| Crystal | Space group | Case | Functional | Result |
|---|---|---|---|---|
| As1 B6 P5 | Cm | shear strain of +1.12% between the [001] and [010] directions | r²SCAN | electron band mass 0.30 m₀ |
| Fe3 Pd4 Ru1 Sc8 | I4/mmm | external pressure of 6 GPa | TM | electronic density of states near the Fermi level (within about 0.4 eV) 0.364 states/eV per atom |